crystal & symmetry & case & theory & remark & result \\
\hline
C-type yttrium oxide & - & manganese-on-yttrium substitution, charge +1, spin 3/2, on the Y site with 6 O at a mean 2.28 Å, about S6 symmetry, nucleus: Mn with 6 O at 1.99 to 2.00 Å, part of the defect and with the most spin & DD-PBE0 on HSE06 geometries & - & integrated spin magnetization in the atom's Voronoi volume 3.200 electrons \\
beta-silicon nitride & - & rhodium-on-silicon substitution, charge 0, spin 1/2, about Cs symmetry, nucleus: Rh with 4 N at 1.84 to 2.00 Å, part of the defect and with the most spin & r2SCAN on HSE06 geometries & - & integrated spin magnetization in the atom's Voronoi volume 0.551 electrons \\
silicon-I & - & gold at a substitutional site next to antimony at a substitutional site, charge 0, spin 1, about C3v symmetry, nucleus: Si with 4 Si at 2.36 Å, 7.69 Å from the atom with the most spin, mean of 6 alike & r2SCAN on HSE06 geometries & the ground state is unsure & integrated spin magnetization in the atom's Voronoi volume 0.015 electrons \\
4H-silicon carbide & - & boron-on-silicon substitution next to a magnesium-on-silicon substitution, 4H polytype, charge -1, spin 1, on the quasi-cubic site of Si and the quasi-cubic site of Si, about C1 symmetry, nucleus: Si with 4 C at 1.88 to 1.90 Å, 1.88 Å from the atom with the most spin & PBEsol on HSE06 geometries & the ground state is unsure & integrated spin magnetization in the atom's Voronoi volume 0.014 electrons \\
diamond (carbon) & - & beryllium at a substitutional site, charge -1, spin 1/2, about C3v symmetry, nucleus: C with 4 C at 1.53 to 1.55 Å, 2.41 Å from the atom with the most spin, mean of 3 alike & r2SCAN on HSE06 geometries & - & integrated spin magnetization in the atom's Voronoi volume 0.038 electrons \\
baddeleyite-type hafnium oxide & - & calcium-on-hafnium substitution next to a niobium-on-hafnium substitution, charge -2, spin 1/2, about C1 symmetry, nucleus: O with 1 Hf at 1.98 Å, 1 Nb at 1.99 Å and 1 Ca at 2.33 Å, 1.99 Å from the atom with the most spin & r2SCAN on HSE06 geometries & - & integrated spin magnetization in the atom's Voronoi volume 0.044 electrons \\
diamond-cubic germanium & Fd-3m, #227 & indium at a substitutional site next to the vacancy, at the measured lattice, charge 0, spin 1/2, about C2h symmetry, nucleus: Ge with 4 Ge at 2.45 to 2.46 Å, 6.34 Å from the atom with the most spin, mean of 2 alike & PBEsol on HSE06 geometries & probably depends on the cell's size; sensitive to the k-mesh & integrated spin magnetization in the atom's Voronoi volume 0.005 electrons \\
monoclinic zirconia & - & niobium-on-zirconium substitution next to an oxygen vacancy, charge 0, spin 1/2, on the O site with 4 Zr at a mean 2.21 Å, about C1 symmetry, nucleus: Zr with 7 O at 2.05 to 2.27 Å, 3.57 Å from the atom with the most spin & r2SCAN on HSE06 geometries & - & integrated spin magnetization in the atom's Voronoi volume 0.004 electrons \\
zinc-blende SiGe & F-43m & Au on Si's site, an ordered alloy, charge +1, spin 1, about C1 symmetry, nucleus: Ge with 3 Si at 2.38 to 2.42 Å and 1 Au at 2.50 Å, 2.5 Å from the atom with the most spin & hybrid DFT (HSE06) & the ground state is unsure & integrated spin magnetization in the atom's Voronoi volume 0.193 electrons; integrated s spin density inside the atomic PAW sphere 0.009 electrons; PAW-sphere p spin population of the atom 0.099 electrons; d-orbital spin population in the atom's PAW sphere 0.004 electrons \\
α-alumina & - & nitrogen-on-oxygen substitution next to a zirconium-on-aluminum substitution, charge -1, spin 1/2, about C1 symmetry, nucleus: Zr with 1 N at 2.06 Å and 5 O at 2.07 to 2.22 Å, part of the defect and with the most spin & PBEsol on HSE06 geometries & - & integrated spin magnetization in the atom's Voronoi volume 0.643 electrons \\
HfZrO4 & Pc & F on O's site next to Y on Zr's site, polar orthorhombic phase, Hf and Zr in alternate (001) planes, charge -1, spin 1/2, on the O site with 1 Hf and 2 Zr at a mean 2.11 Å, about C1 symmetry, nucleus: Zr with 6 O at 2.11 to 2.40 Å and 1 F at 2.19 Å, with the most spin & PBEsol on HSE06 geometries & this charge is never the stable one & integrated spin magnetization in the atom's Voronoi volume 0.354 electrons \\
bixbyite indium oxide & - & beryllium-on-indium substitution, charge +1, spin 1, on the In site with 6 O at a mean 2.19 Å, about C1 symmetry, nucleus: In with 6 O at 2.14 to 2.32 Å, 2.24 Å from the atom with the most spin & r2SCAN on HSE06 geometries & a lower, rearranged state exists & integrated spin magnetization in the atom's Voronoi volume -0.006 electrons \\
wurtzite gallium nitride & - & cadmium-on-gallium substitution next to a gallium interstitial, charge +1, spin 1/2, about Cs symmetry, nucleus: Cd with 3 N at 2.05 to 2.21 Å and 1 Ga at 2.43 Å, part of the defect, 2.43 Å from the atom with the most spin & hybrid DFT (HSE06) & this charge is never the stable one & integrated spin magnetization in the atom's Voronoi volume 0.018 electrons; integrated s spin density inside the atomic PAW sphere -0.001 electrons; PAW-sphere p spin population of the atom -0.002 electrons; d-orbital spin population in the atom's PAW sphere 0.016 electrons; f-orbital spin population in the atom's PAW sphere 0.006 electrons \\
hexagonal lanthanum oxide & P-3m1, #164 & nitrogen-on-oxygen substitution next to a nitrogen-on-oxygen substitution, charge +1, spin 1/2, on the O site with 6 La at a mean 2.73 Å and the O site with 4 La at a mean 2.39 Å, about Cs symmetry, nucleus: La with 6 O at 2.33 to 2.73 Å and 1 N at 2.91 Å, 2.91 Å from the atom with the most spin, mean of 2 alike & DD-PBE0 on HSE06 geometries & this charge is never the stable one & integrated spin magnetization in the atom's Voronoi volume 0.005 electrons \\
rutile titanium dioxide & - & technetium-on-titanium substitution, charge +2, spin 1/2, about C2 symmetry, nucleus: Ti with 6 O at 1.87 to 2.04 Å, 3.04 Å from the atom with the most spin, mean of 2 alike & hybrid DFT (HSE06) & - & integrated spin magnetization in the atom's Voronoi volume 0.008 electrons; integrated s spin density inside the atomic PAW sphere 0.003 electrons; PAW-sphere p spin population of the atom 0.004 electrons; d-orbital spin population in the atom's PAW sphere 0.004 electrons \\
wurtzite aluminum nitride & P63mc, #186 & carbon-on-nitrogen substitution next to a carbon-on-nitrogen substitution, charge +1, spin 1/2, about Cs symmetry, nucleus: C with 1 C at 1.61 Å and 4 Al at 1.87 to 2.30 Å, part of the defect and with the most spin, mean of 2 alike & r2SCAN on HSE06 geometries & this charge is never the stable one & integrated spin magnetization in the atom's Voronoi volume 0.316 electrons \\
zinc blende gallium phosphide & - & lithium-on-gallium substitution, charge -1, spin 1/2, about C3v symmetry, nucleus: P with 3 Ga at 2.31 to 2.33 Å and 1 Li at 2.33 Å, 3.94 Å from the atom with the most spin, mean of 3 alike & r2SCAN on HSE06 geometries & - & integrated spin magnetization in the atom's Voronoi volume 0.036 electrons \\
rutile SnO2 & P42/mnm & Ta on Sn's site next to Zn on Sn's site, charge +1, spin 1, about C1 symmetry, nucleus: Sn with 6 O at 2.02 to 2.21 Å, 3.69 Å from the atom with the most spin & PBEsol on HSE06 geometries & not a gapped ground state in this method & integrated spin magnetization in the atom's Voronoi volume -0.006 electrons \\
zinc-blende InP & F-43m & Mg on In's site next to a vacancy of P, charge +1, spin 1/2, about C3v symmetry, nucleus: P with 4 In at 2.55 to 2.56 Å, 6.29 Å from the atom with the most spin, mean of 3 alike & DD-PBE0 on HSE06 geometries & this charge is never the stable one & integrated spin magnetization in the atom's Voronoi volume 0.008 electrons \\